Calculated properties

Within HSE06+D3(BJ), Sb2In2Se3Te3 (R3m, #160) (remark: doubtful) is found to have a calculated smallest direct gap of 0.542 eV.